Simulation summary

formula; system; functional; remark; result
wurtzite-phase Al0.67Sc0.33N(0001) layer between two molybdenum (110) contacts held at the same potential; 8 cation planes thick, ordered alloy with zigzag chains of the rarer cation, at +2% biaxial strain, bcc Mo strained to fit the film, abrupt single-domain model, planes counted from the interface that the polarization points away from; r²SCAN+rVV10; "not checked against measurements; the electrode is strained by up to 5.7%"; "avg. cation Bader charge, cation plane no. 1 2.18 e; avg. cation Bader charge, cation plane no. 2 2.23 e; avg. cation Bader charge, cation plane no. 3 2.23 e; avg. cation Bader charge, cation plane no. 4 2.23 e; avg. cation Bader charge, cation plane no. 5 2.23 e; avg. cation Bader charge, cation plane no. 6 2.23 e"
β-Si3N4(0001) bearing 6.0 NH2 groups and 6.0 NH groups per nm²; reaction N-H* + HfI4 → N-HfI3* + HI (first ligand exchange), surface cell area 1.50 nm²; RPBE//r²SCAN+rVV10; not checked against measurements; reactant adsorption energy (negative if bound) 0.33 eV
elementary reaction Ta(NH)I3* + H* → Ta(NH)I2* + HI* on ε-TaN(10-11) with N termination; -; RPBE//rev-vdW-DF2; "a pose with a barely broken bond is lower; the barrier may be far too high, as the path may not begin at the reactant's lowest pose"; activation energy Ea (reference: reactants adsorbed separately) 2.80 eV
an O vacancy with added 2 H near the interface of amorphous HfO2 on amorphous SiO2; 1.2 Å into the amorphous HfO2 from interface 1; DFT (r2SCAN); "one site in one model; a nearby site is lower; a lower state of another sort isn't counted; a lower structure may be missing; not checked against measurements"; energy gained by binding 2 separate interstitial H atoms from 3.8 Å into a-HfO2 (positive if bound), EF at the middle of the a-HfO2 band gap -0.57 eV
fluorinated anatase TiO2(101), with 5.2 terminal F and 5.2 bridging F per nm², after adsorbing 5.2 HF per nm²; surface unit cell of 1.16 nm²; HSE06//r²SCAN+rVV10; a rebuilt layer, which a real surface needn't reach; vacuum level offset between the modified and unmodified surfaces (modified minus unmodified), referenced to the bulk-like region of the slab -0.47 eV
a rearranged form of fluorinated monoclinic HfO2(-111), with F, after adsorbing 1.5 HF per nm²; 1.31 nm² cell; rev-vdW-DF2//r²SCAN+rVV10; a rebuilt layer, which a real surface needn't reach; vacuum level offset between the modified and unmodified surfaces (modified minus unmodified), referenced to the bulk-like region of the slab -0.26 eV
the aqueous cleavage of the Si-Si bond of Si(SiH3)(OH)2-SiH3 (a cluster model of silicon) by water; 4 further explicit waters, in pure water, direct path with no adduct; ωB97M-V/SMD//B3LYP-D4; "this method missed its lab check; in ωB97M-V/SMD it lies below a neighboring minimum, so is no barrier from that side"; G_rel of the 2nd TS (H transfer, 25 °C, reference: reactants at infinite separation) 69.8 kJ mol⁻¹
amorphous In-Ga-Zn oxide (In:Ga:Zn = 2:1:3); "O atom (bonded to 4 Zn; 3.21 Å from the defect) at an O vacancy holding one H (charge -1; as H on metal; the missing O was bonded to 3 In and 1 Zn; nearest metals In at 2.0 Å, In at 2.1 Å, Zn at 2.4 Å, Zn at 3.2 Å and Zn at 3.2 Å)"; HSE06 on r²SCAN geometries; "such values missed their lab check; a learned potential made the glass; it may ionize in a larger cell; metals trap two of the electrons, and in HSE06 such forms are almost never as stable as charge +1; includes a lasting rearrangement of the glass"; oxygen-17 quadrupolar coupling C_Q 1.83 MHz